Calculated properties

compound & symmetry & system & method & remark & result \\
\hline
rhombohedral Ru$_3$Mn$_3$V$_2$ & R3m & Co substitutional on Ru ($\mathrm{Co_{Ru}}$) (site 2 of 3), substituted fraction x = 1/12 & r2SCAN & doubtful & electronic density of states near the Fermi level (within about 0.4 eV) 0.659 states/eV per atom; spin polarization near E$_F$ 31.81 %; net spin magnetisation per cell 28.73 μ_B; largest on-site spin moment 3.785 μ_B \\
tetragonal SnScMg$_2$ & P4/mmm & - & r2SCAN & - & a-axis length 4.357 Å; c 4.560 Å \\
Ca3Mg2Ga & C2/m & Al substituting for Ga, 1 in 6 & HSE06 & doubtful: it includes the strain energy of another functional's geometry & ΔE$_{sub}$ 0.5 eV \\
orthorhombic ordered SrPtSi$_{0.5}$Ge$_{2.5}$ & Amm2 & - & LAK & doubtful: it includes the strain energy of another functional's geometry & E$_{form}$ -0.6 eV/atom \\
monoclinic WTi$_4$ & P2$_1$/m & (010)-oriented surface, 6.9-Å-thick slab & r²SCAN+SOC & doubtful: it includes the strain energy of another functional's geometry & E$_{surf}$ 2.2 J/m^2 \\
cubic PtRhV$_6$ & Pm$\bar{3}$ & Ir substitutional on Rh ($\mathrm{Ir_{Rh}}$), substituted fraction x = 1/4 & HSE06 & - & electronic density of states near the Fermi level (within about 0.4 eV) 0.713 states/eV per atom \\
trigonal AgCu$_3$Y$_4$Se$_8$ & P3m1 & - & PBEsol & - & directionally averaged hole effective mass (harmonic mean) 0.314 m_0; alloy formation enthalpy from the P3m1 parent compounds YCuSe$_2$ and YAgSe$_2$ 4.881 meV/atom \\
rhombohedral V$_3$Ta$_3$Si$_2$ & R32 & - & rev-vdW-DF2 & - & electronic density of states near the Fermi level (within about 0.4 eV) 1.155 states/eV per atom \\